Calculations on Hf₃Zr₃RuS (P1, triclinic) with hybrid DFT (HSE06) yield a density of states within about 0.4 eV of the Fermi level of 0.464 states/eV per atom.
With DFT (r2SCAN), we obtain for AuCu₄Sn (F4̄3m, cubic) a density of states within about 0.4 eV of the Fermi level of 0.360 states/eV per atom.
With DFT (r2SCAN), we obtain for Ba3YHf2O9 (P-3m1) a density of states within about 0.4 eV of the Fermi level of 0.686 states/eV per atom.
With DFT (PBEsol), we obtain for the neutral Pt vacancy (site 1 of 7) in Pt₁₁Al₅ (P2/m, monoclinic) (supercell of 32 atoms) a density of states within about 0.4 eV of the Fermi level of 0.370 states/eV per atom.
Calculations on substitutional Cd on the Hf site in AlB2-type HfB₂ (1 in every 8 substituted) with OFR2 yield a density of states within about 0.4 eV of the Fermi level of 0.126 states/eV per atom.
Calculations on substitutional C on the N site in LaN₂ (I4/mmm, tetragonal) (4.17% C-doped) with hybrid DFT (HSE06) (remark: doubtful: the cells may differ in a second way, such as a distortion that only some of them made, so their differences needn't come from the stated change) yield a density of states within about 0.4 eV of the Fermi level of 0.335 states/eV per atom.
With r²SCAN+SOC, we obtain for RuCu4Al2 (I4mm) a density of states within about 0.4 eV of the Fermi level of 0.644 states/eV per atom.
Calculations on Sb3Te2 (R-3m) with DFT (LDA) yield a density of states within about 0.4 eV of the Fermi level of 0.521 states/eV per atom.